Computed values

Compound	System	Method	Remark	Result
bare NiAl (110) substrate	surface Ni atom (bonded to 6 Al and 4 Ni, and to S of the adsorbate; 0.1 Å above the adsorbate-free surface's top heavy atom) beside intact adsorbed H2S, adsorbed at a surface density of 1.08 × 10¹⁴ per cm²	RPBE ΔSCF on r2SCAN+rVV10 geometries	its lab check passed, but had no case like this	core-level Ni 2p3/2 binding energy (from the Fermi level, calibrated to one measured line) 852.76 eV; core-level Ni 2p3/2 binding-energy shift (relative to the substrate's own line) -0.11 eV
bare, unpassivated NiSi(010) (space group No. 62, Pnma setting, b shortest)	surface Ni atom (bonded to 4 Si, and to F of the adsorbate; 0.1 Å above the adsorbate-free surface's top heavy atom) beside intact adsorbed MoF6, adsorbed at a surface density of 0.89 × 10¹⁴ per cm²	RPBE ΔSCF on r2SCAN+rVV10 geometries	its lab check passed, but had no case like this; the thin slab distorts; the surface is metastable, as it has a lower form; partly dissociated, with a bond stretched by over 18%; its calibration, in a metal, may not carry over; at best metastable, as a reacted form is lower	core-level Ni 2p3/2 binding energy (from the Fermi level, calibrated to one measured line) 852.72 eV